Calculated properties

## zinc blende CdS in F$\bar{4}$3m
diffusion Monte Carlo on cohesion (with LDA's fixed nodes, against r2SCAN) results
DMC correction to E$_{coh}$: -0.03 eV atom⁻¹

## β-SbO$_2$
diffusion Monte Carlo on cohesion (with LDA's fixed nodes, against r2SCAN) results
DMC correction to E$_{coh}$: 0.05 eV atom⁻¹

## Ca3AsN in Pnma
diffusion Monte Carlo on cohesion (with LDA's fixed nodes, against r2SCAN) results
DMC correction to E$_{coh}$: -0.24 eV atom⁻¹

## rhombohedral As2 S1 Te2 in R$\bar{3}$m
diffusion Monte Carlo on cohesion (with LDA's fixed nodes, against r2SCAN+rVV10) results
DMC correction to E$_{coh}$: -0.22 eV atom⁻¹